According to r²SCAN shifted to the HSE06 gap, BaInGaF6 (P3m1) has a direct absorption onset at α = 1 μm⁻¹ of 5.13 eV, a calculated absorption edge offset above Eg of 0.32 eV, a direct absorption onset at α = 10 μm⁻¹ of 5.16 eV, a direct contribution to the absorption coefficient at 589 nm of 0.00 per μm and an ideal solar cell efficiency η (thickness L = 0.5 μm, direct absorption) of 0.0 %.